r2SCAN meta-GGA predicts that Zr3TiB8 (zirconium titanium boride) (Pmmm) has a shear modulus of 239 GPa and a Young's modulus of 542 GPa. r2SCAN meta-GGA gives Fe4CoPt2Ga (P4/mmm) a shear modulus of 83 GPa and a Young's modulus of 217 GPa. r2SCAN meta-GGA predicts that intermetallic Ti2VGa (Cmcm) has a shear modulus of 69 GPa and a Young's modulus of 173 GPa. In experiments on PbZr0.5Ti0.5O3 (alloy), the shear modulus is 30 GPa (ceramic, sample possibly porous). r2SCAN+rVV10 gives Pb2ZrTiO6 (lead zirconium titanium oxide) (P4mm) a shear modulus of 53.1 GPa and a Young's modulus of 139 GPa.